DFT results

Within r²SCAN on HSE06 geometries, a Si atom occupying a Hf lattice site neighboring a Ta atom occupying a Hf lattice site in ordered Hf$_{0.5}$Zr$_{0.5}$O$_2$ in Pc (polar orthorhombic phase, Hf and Zr in alternate (001) planes, charge 0, spin 1/2, about C1 symmetry, nucleus: O with 1 Ta at 2.06 Å, 1 Hf at 2.12 Å and 1 Zr at 2.13 Å, 2.06 Å from the atom with the most spin) (remark: this charge is never the stable one) is found to have a ¹⁷O quadrupolar coupling constant C$_Q$ of 2.01 MHz and a N↑ − N↓ in the atom's Voronoi cell of 0.037 electrons. A Mg atom occupying a Ga lattice site neighboring a Ga interstitial in β-Ga$_2$O$_3$ (charge +1, spin 1/2, on the Ga site with 6 O at a mean 2.00 Å, about C1 symmetry, nucleus: O with 2 Ga at 1.82 Å and 1 Mg at 2.05 Å, 2.92 Å from the atom with the most spin) was studied in r²SCAN on HSE06 geometries (remark: this charge is never the stable one), where its ¹⁷O quadrupolar coupling constant C$_Q$ equals 4.63 MHz and its N↑ − N↓ in the atom's Voronoi cell equals 0.091 electrons. Within DD-PBE0 on HSE06 geometries, C on O's site next to Ca on Hf's site in monoclinic HfO2 in P21/c (charge -1, spin 1/2, on the O site with 3 Hf at a mean 2.08 Å, about C1 symmetry, nucleus: O with 3 Hf at 2.05 to 2.09 Å, 2.76 Å from the atom with the most spin) (remark: the sign means little, as η is near 1) is found to have a ¹⁷O quadrupolar coupling constant C$_Q$ of -0.88 MHz. Within r²SCAN on HSE06 geometries, a Cr atom occupying an Al lattice site in corundum (Al$_2$O$_3$) (charge -1, spin 2, about C1 symmetry, nucleus: O with 3 Al at 1.80 to 1.92 Å and 1 Cr at 2.20 Å, 2.2 Å from the atom with the most spin) is found to have a ¹⁷O quadrupolar coupling constant C$_Q$ of 2.69 MHz and a N↑ − N↓ in the atom's Voronoi cell of 0.058 electrons. A F atom occupying an O lattice site neighboring a S atom occupying an O lattice site in alpha-quartz SiO$_2$ in P3$_2$21 (charge 0, spin 1/2, about C1 symmetry, nucleus: O with 2 Si at 1.62 Å, 3.3 Å from the atom with the most spin) was studied in r²SCAN on HSE06 geometries (remark: this charge is never the stable one), where its ¹⁷O quadrupolar coupling constant C$_Q$ equals -5.13 MHz and its N↑ − N↓ in the atom's Voronoi cell equals 0.015 electrons. Within r²SCAN on HSE06 geometries, Mo on Zr's site in monoclinic ZrO2 in P21/c (charge 0, spin 1, about C1 symmetry, nucleus: O with 1 Mo at 2.16 Å and 3 Zr at 2.16 to 2.27 Å, 2.16 Å from the atom with the most spin) is found to have a ¹⁷O quadrupolar coupling constant C$_Q$ of -1.88 MHz and a N↑ − N↓ in the atom's Voronoi cell of 0.048 electrons. An O vacancy defect neighboring an O vacancy defect in tetragonal GeO$_2$ (charge +1, spin 1/2, about C2h symmetry, nucleus: O with 3 Ge at 1.85 to 1.95 Å, 3.14 Å from the atom with the most spin, mean of 4 alike) was studied in r²SCAN on HSE06 geometries, where its ¹⁷O quadrupolar coupling constant C$_Q$ equals 7.16 MHz and its N↑ − N↓ in the atom's Voronoi cell equals 0.017 electrons. An Ir atom occupying a Ti lattice site in rutile TiO$_2$ in P4$_2$/mnm (charge +3, spin 1, about D2h symmetry, nucleus: O with 3 Ti at 1.94 to 2.00 Å, 4.56 Å from the atom with the most spin, mean of 8 alike) was studied in r²SCAN on HSE06 geometries (remark: the ground state is unsure; the sign means little, as η is near 1), where its ¹⁷O quadrupolar coupling constant C$_Q$ equals -1.15 MHz. An Al atom occupying a Si lattice site neighboring a F atom occupying an O lattice site in hafnon (HfSiO$_4$) (charge -1, spin 1/2, about Cs symmetry, nucleus: O with 1 Si at 1.60 Å and 2 Hf at 2.18 to 2.19 Å, 2.18 Å from the atom with the most spin, mean of 2 alike) was studied in HSE (remark: this charge is never the stable one; the sign means little, as η is near 1), where its ¹⁷O quadrupolar coupling constant C$_Q$ equals 2.74 MHz and its quadrupole asymmetry parameter equals 0.99. Within r²SCAN on HSE06 geometries, a B atom occupying a Mg lattice site neighboring an O vacancy defect in rock-salt MgO (charge 0, spin 1/2, about Cs symmetry, nucleus: O with 5 Mg at 1.98 to 2.06 Å, 2.75 Å from the atom with the most spin) is found to have a ¹⁷O quadrupolar coupling constant C$_Q$ of 1.21 MHz and a N↑ − N↓ in the atom's Voronoi cell of 0.020 electrons.